[DFT (r2SCAN)] amorphous In-Ga-Zn oxide (In:Ga:Zn = 1:1:2), O atom (bonded to 1 In and 3 Zn; 3.37 Å from the defect) at interstitial H (charge +1; as a hydroxyl; nearest metals Ga at 2.5 Å, Zn at 2.6 Å, Zn at 2.6 Å, Ga at 2.7 Å and In at 2.7 Å) (remark: such values missed their lab check; a learned potential made the glass): electric quadrupole coupling constant C_Q of the O-17 nucleus = 2.71 MHz, quadrupole asymmetry parameter η = 0.85
[DFT (r2SCAN)] InGaZnO4 quenched into the amorphous state at 3 K ps⁻¹, Ga atom (bonded to 4 O at 1.79 to 1.92 Å), quenched, defect-free, sample ID 5 (remark: such values missed their lab check; a learned potential made the glass; the sign means little, as η is near 1): gallium-71 quadrupolar coupling C_Q = -25.4 MHz, quadrupole asymmetry parameter η = 0.92
[r²SCAN ΔSCF on r²SCAN+rVV10 geometries] H/Si(100)-(2×1) (1 ML, one H per dimer atom), Cl atom (bonded to Nb; Cl-Nb 2.26 Å) of intact adsorbed NbCl5, adsorbate coverage of 0.85 per nm² (remark: not checked against measurements): initial-state part of the Cl 2p3/2 shift (relative to Cl bonded to Nb in gaseous NbCl5, 2.27 Å from its heavy neighbour) = -0.26 eV
[HSE06 ΔSCF on r²SCAN+rVV10 geometries] α-cristobalite SiO2(101) slab with single (Q3) silanols at a coverage of 4.9 nm⁻², C atom (in C5H13O2Si; bonded to 2 H, C and Si) of the adsorbed product of the step O-H* + Si(nPr)(OMe)3 → O-Si(nPr)(OMe)2* + MeOH, adsorbate coverage of 0.61 per nm² (remark: not checked against measurements; the product may have lower forms): core-level C 1s binding-energy shift (relative to C bonded to 2 H, C and Si in gaseous Si(nPr)(OMe)3) = 0.44 eV
[PBEsol ΔSCF on r²SCAN+rVV10 geometries] bare Co(0001), surface Co atom (bonded to 9 Co, and to Mo of the adsorbate; 0.1 Å below the adsorbate-free surface's top heavy atom) beside reacted MoOCl4 (split into Cl2MoO (on Co) and 2 × Cl (on Co)), coverage 1.19 per nm² (remark: its lab check passed, but had no case like this; its calibration, in a metal, may not carry over; other products may be lower; about the mean of a spin-split line): cobalt 2p3/2 electron binding energy below the Fermi level after calibration against a single experimental peak = 778.66 eV
[CCSD(T)//ωB97X-D3(BJ)] the gas-phase dissociative ionization e⁻ + InBr2 → InBr + Br⁺ + 2 e⁻ (remark: not checked against measurements): minimum energy thermochemically required for the reaction at 0 K = 13.02 eV
[LDA on r²SCAN+rVV10 geometries] Li in place of Al at the 180° domain wall on (10-10) in wurtzite AlN, the zigzag inversion boundary IDB*, charge -2, one defect per 93 Å² of wall, wall moving held flat (remark: not checked against measurements; the path didn't fully converge; uncorrected for its images' field, which can attract the wall): ΔE‡ of the domain-wall step through the defect, easier direction = 2.218 eV, barrier to the wall stepping through the defect in the less favourable direction = 2.665 eV, highest overall energy barrier for domain-wall motion past the defect in the easier direction = 3.257 eV, E_a for domain-wall motion past the defect (overall, hard direction) = 3.325 eV
[ωB97X-D3(BJ)] gaseous Zn(OMe)2⁺, doublet, cation of: dimethoxozinc: smallest zinc–oxygen internuclear separation (central atom to ligand) = 1.726 Å, max. central atom-ligand distance d(Zn-O) = 1.889 Å, angle O-Zn-O = 173 deg
[r²SCAN+rVV10] a single F adatom on Al(111) (remark: not checked against measurements): adsorption energy referenced to the isolated gas-phase atom (negative if bound) = -5.132 eV
[DFT (PBEsol)] W-doped monoclinic HfO2 (P21/c) with 12.5% of cation sites doped and charge-compensating cation vacancies on 6.25% of cation sites, fully relaxed Hf26W4O64 supercell, one special quasi-random structure: average clamped static dielectric constant = 19.1, minimum principal value of the static relative permittivity tensor at fixed strain = 16.6, intermediate principal static κ at fixed strain = 19.5, largest principal static dielectric constant at fixed strain = 21.0
[DFT (r2SCAN)] amorphous In-Ga-Zn oxide (In:Ga:Zn = 3:1:2), O atom (bonded to 3 In and 1 Zn; 3.45 Å from the defect) at an O vacancy (charge +2; the missing O was bonded to 2 In and 1 Zn; nearest metals Zn at 2.0 Å, In at 2.3 Å, In at 2.6 Å, Ga at 3.2 Å and Zn at 3.3 Å) (remark: such values missed their lab check; a learned potential made the glass): electric quadrupole coupling constant C_Q of the O-17 nucleus = 4.31 MHz, quadrupole asymmetry parameter η = 0.40
[r²SCAN+rVV10] wurtzite GaN with 8.33% Mg and 8.33% Ti on the cation sublattice, (0001) film, ε_xx = ε_yy = -2%, single SQS cell (Ga40Mg4Ti4N48) (remark: not checked against measurements): kt2 (electromechanical coupling) = 1.1 %
[harmonic transition-state theory on optB88-vdW//rev-vdW-DF2] the reaction H2* + Cl* → HCl* + H* on Al/Ni-terminated NiAl(110) (remark: the same calculation in rev-vdW-DF2 missed its lab check on barriers; DFT didn't follow the whole path): log10 of the forward rate constant in s⁻¹ at 200 °C, per site at unit coverages = 1.4, log10 of the forward rate constant in s⁻¹ at 300 °C, per site at unit coverages = 2.9, log10 of the forward rate constant in s⁻¹ at 400 °C, per site at unit coverages = 4.0, log10 of the backward rate constant in site⁻¹ s⁻¹ at 300 °C and unit coverages = 10.0
[ωB97M-V without VV10//ωB97X-D3(BJ)] gaseous InCl3(AsH3), name: (arsine)trichloroindium (remark: not checked against measurements): rotationally averaged electronic polarisability in the static limit = 16.6 Å³
[r²SCAN+rVV10 with HSE06 band edges] alpha-MoTe2, Re_Mo: highest stable charge state = 1 e, lowest stable defect charge state = 0.00 e
[DD-r²SCAN] monoclinic HfO2 (P21/c), Ti on Hf's site next to interstitial O, in its lowest form at each charge (remark: not checked against measurements): E(0/+1) - E_VBM = 1.57 eV, pressure coefficient of the (+1/0) transition level relative to the valence band maximum = -39 meV/GPa, rate of change with pressure of E_C − E_T for the (+1/0) level = 47 meV/GPa
[PBE0-D3(BJ)//ωB97X-D3(BJ)] Mo(CO)2 + PH3 dissociation channel of the isolated Mo(CO)2(PH3) molecule (remark: not checked against measurements; a ground state's spin is unsure): ΔE_diss(0 K) = 1.95 eV
[HISS] V_O with 2 added H near the a-HfO2/a-InGaZn4O7 interface, in the amorphous InGaZn4O7, 0.6 Å away from interface 1 (remark: one site in one model; a nearby site is lower; a lower state of another sort isn't counted; includes a wider rearrangement of the stack; a lower structure may be missing; the passivant doesn't stay bonded at the defect; not checked against measurements): total energy gain from adding 2 free H atoms, with the Fermi level at the top of the valence band of amorphous InGaZn4O7 = 10.66 eV, E_B (positive = exothermic binding) from 2 atomic H, midgap E_F in a-InGaZn4O7 = 7.27 eV
[PBE0-D3(BJ)] gas-phase reaction In(OtBu) → In + OtBu: reactant In-O distance to the leaving group = 2.012 Å, cumulative Wiberg-Mayer bond order of the leaving ligand to the remaining fragment = 0.87, relaxed bond force constant k_relaxed for the bond that dissociates = 211 N/m, Q_Bader(L), L = leaving ligand, reactant geometry = -0.70 e, D_e (frozen fragment geometries) = 352 kJ mol⁻¹
[transition-state theory on r²SCAN+rVV10] bare TiN(100), bis(ethylcyclopentadienyl)ruthenium adsorbed on a full inhibitor layer of isopropanol (bound by iPrOH → C3H7O* + ½ H2; 5.0 per nm²), less one molecule per cell,, 1.78 nm² cell, gas at 10 Pa (remark: not checked against measurements; with estimated vibrations): log10(equilibrium coverage) of the molecularly adsorbed species at 250 °C, as a fraction of sites and with reactions neglected = -8.6
[DFT (PBEsol)] chlorine segregated at the Mo(110)∥Ti(0001) coincidence interface, one solute atom per 1.05 nm², with Ti strained 1.4% and -0.6% to fit a 15:14 surface-cell match at 0.4° rotation (remark: the same calculation in r2SCAN missed its lab check; an idealized interface, with no sites tried inside the Ti; the partner has distorted; a lower, rearranged form isn't counted): Rice-Wang ΔW_sep per solute, solute retained on the cleaved Mo surface (< 0 embrittling) = -4.09 eV
[rev-vdW-DF2] cyclo-CCHCHCHCH_ads at the Ir(111) surface (remark: this method missed its lab check): formation energy referenced to gas-phase CH4 and H2 = 4.77 eV
[DFT (r2SCAN)] Al vacancy on Al-terminated D513 Ni2Al3(10-10), ideal surface with the energetically preferred termination (remark: not checked against measurements): effective formation energy for the stoichiometric composition of the bulk at 300 °C, relative to that bulk = 0.89 eV
[DFT (PBEsol)] rock salt AlN, unstrained: a = 4.045 Å